{"compound": "CuAgNiCo", "space_group": "Pmm2", "method": "DFT (r2SCAN)", "density of states within about 0.4 eV of the Fermi level [states/eV per atom]": 0.690, "spin polarisation near the Fermi level [%]": -56.93, "largest spin moment on one atom [μB]": 2.074}
{"compound": "GaCuPt₂", "space_group": "I4/mmm", "system": "neutral copper monovacancy (VCu), 32-atom cell", "method": "DFT (r2SCAN)", "density of states within about 0.4 eV of the Fermi level [states/eV per atom]": 0.264}
{"compound": "Sn₂Si₅C₂Ge₅", "space_group": "P1", "system": "neutral germanium-on-silicon antisite defect (GeSi) (site 3 of 5), 28-atom cell", "method": "DFT-PBEsol", "density of states within about 0.4 eV of the Fermi level [states/eV per atom]": 0.145}
{"compound": "Cr3Si-type triniobium aluminide", "system": "chromium substituting for niobium (CrNb), 1 in 24", "method": "hybrid DFT (HSE06)", "density of states within about 0.4 eV of the Fermi level [states/eV per atom]": 0.769, "spin polarisation near the Fermi level [%]": -2.44, "net spin moment of the cell [μB]": 5.106, "largest spin moment on one atom [μB]": 3.701}
{"compound": "VHf₆Sb₂", "space_group": "P6̄2m", "method": "WC", "density of states within about 0.4 eV of the Fermi level [states/eV per atom]": 0.763}
{"compound": "MgLa2Pd3As4", "space_group": "C222", "method": "DFT-PBEsol", "density of states within about 0.4 eV of the Fermi level [states/eV per atom]": 0.340}
{"compound": "Ru₂VMg", "space_group": "P4/mmm", "system": "neutral magnesium-on-vanadium antisite defect (Mg_{V}), 32-atom cell", "method": "r²SCAN+rVV10", "density of states within about 0.4 eV of the Fermi level [states/eV per atom]": 0.762}
{"compound": "Zn₈Zr₃Sc", "space_group": "P3m1", "method": "DFT-PBEsol", "density of states within about 0.4 eV of the Fermi level [states/eV per atom]": 0.938}
{"compound": "YMg₆Ca", "space_group": "P4/mmm", "system": "neutral yttrium-on-calcium antisite defect (YCa), 32-atom cell", "method": "r²SCAN-L", "density of states within about 0.4 eV of the Fermi level [states/eV per atom]": 0.775}
{"compound": "Nb₆Sc₄Ge₅As", "space_group": "Amm2", "system": "far pair", "method": "DFT (r2SCAN)", "density of states within about 0.4 eV of the Fermi level [states/eV per atom]": 0.499, "interaction energy of the pair (negative for attraction) [eV]": 0.000}
{"compound": "Pt₃Ru₅", "space_group": "Cmm2", "system": "neutral ruthenium monovacancy (VRu) (next to 4 Pt and 8 Ru), 32-atom cell", "method": "SOGGA", "density of states within about 0.4 eV of the Fermi level [states/eV per atom]": 1.197}
{"compound": "Y₆SiS₅", "space_group": "C2/m", "system": "bismuth substituting for yttrium (BiY) (site 1 of 2), 1 in 18", "method": "WC", "density of states within about 0.4 eV of the Fermi level [states/eV per atom]": 0.349}
{"compound": "Ni₅TiSi", "space_group": "P4/mmm", "system": "iron substituting for nickel (FeNi) (12-fold site), 1 in 20", "method": "DFT (LDA)", "density of states within about 0.4 eV of the Fermi level [states/eV per atom]": 0.447}
{"compound": "Pt₂Te₃", "space_group": "R3̄m", "system": "tin substituting for platinum (SnPt) (next to 6 Te), 1 in 16", "method": "hybrid DFT (HSE06)", "density of states within about 0.4 eV of the Fermi level [states/eV per atom]": 0.234}
{"compound": "HfTi4MoN6", "space_group": "C2/m", "system": "neutral N vacancy (next to 2 Hf and 4 Ti), 36-atom cell", "method": "DFT-PBEsol", "density of states within about 0.4 eV of the Fermi level [states/eV per atom]": 0.411}
{"compound": "Ti2GeWC4", "space_group": "Cm", "method": "r²SCAN+rVV10", "density of states within about 0.4 eV of the Fermi level [states/eV per atom]": 0.305}